formula; space group; case; functional; remark; result
Al₃B₂N₅; R3m, no. 160; -; r²SCAN; -; "density 3.309 g/cm³; mean distance to the nearest neighbour 1.688 Å; lattice constant a 2.907 Å; lattice constant c 35.51 Å; mean distance from the N site to its first shell of neighbours 1.763 Å"
SrSc₂In₃; P4/mmm, no. 123; constrained to the CaSc₂In₃ lattice; r²SCAN; -; "density of states within about 0.2 eV of the Fermi level 0.631 states/eV per atom; Drude plasma energy (mean over directions) 3.306 eV; Drude plasma energy (in the basal plane) 3.737 eV; Drude plasma energy (along c) 2.204 eV; resistivity times mean free path, ρλ (mean over directions) 20.77 10⁻¹⁶ Ω m²; resistivity times mean free path, ρλ (in the basal plane) 16.46 10⁻¹⁶ Ω m²"
Zr₂C; P-3m1, no. 164; -; PBEsol; without LO-TO splitting; highest zone-center phonon 561 cm-1
Sr₂HgO₂Cl₂; C2/m, no. 12; -; r2SCAN-L; -; volume 22.3 Å³/atom
ordered Mg₂Zn₀.₅Hg₁.₅La; Amm2, no. 38; -; r²SCAN; -; volume 24.7 Å³/atom
BaIrAsO6; P312; -; r²SCAN; -; volume 14.5 Å³/atom
LuTaC₂; R-3m, no. 166; -; HSE06; -; calculated band gap 0.00 eV
ordered In₀.₄Al₀.₆As₀.₈Sb₀.₂; Cm, no. 8; -; r2SCAN-L; -; electron effective mass 0.08 m_e
Rb₃WO₃F₃; R3, no. 146; +4.5% shear deformation between [1-100] and [11-20]; HSE06; -; calculated smallest direct gap 6.160 eV
SrCa₄CdTe₆; C2/m, no. 12; -; r²SCAN; -; lowest optical phonon at the zone centre (negative if imaginary) 36.69 cm⁻¹
Ti₃AuN; Pm-3m, no. 221; -; r2SCAN+SOC; -; magnetic moment 0.21 μB/atom
SnGe3S8; P1; -; PBEsol; -; bulk modulus 17 GPa